## ReBa2KO6 (Fm-3m)
PBEsol results
me*: 0.84 m₀

## BiLi2K (R-3m)
r²SCAN results
me*: 0.15 m₀

## Ni2MnO6 (P-31m)
rVV10 results
me*: 1.02 m₀

## SnGa2MgAs4 (I-42m)
PBEsol results
me*: 0.03 m₀

## Bi2CdZn3P2N8 (P1)
vdW-DF-cx results
me*: 0.48 m₀

## SnRaO3 (Pm-3m)
r²SCAN results
me*: 0.16 m₀

## CsRbH2S2 (Pm)
EV93 results
me*: 0.47 m₀

## CdZn2BeTe4 (P-42m)
HSE06 results
me*: 0.15 m₀

## MoK3O3F3 (R3)
MVS results
me*: 3.43 m₀

## In2CsFrS4 (C2)
r²SCAN+D3(BJ) results
me*: 0.32 m₀

## GaBiSb2S6 (R3m)
r²SCAN+D3(BJ) results
me*: 0.33 m₀

## Ga4BNP4 (R3m)
HISS results
me*: 0.23 m₀

## CdZnMgSeTe2 (C2)
r²SCAN results
me*: 0.14 m₀

## ZnHgCd2S4 (Pmm2)
OFR2 results
me*: 0.11 m₀

## InB3N4 (P-43m)
PBEsol results
me*: 0.92 m₀

## AgSrI2Br (C2)
PBEsol+D3(BJ) results
me*: 0.25 m₀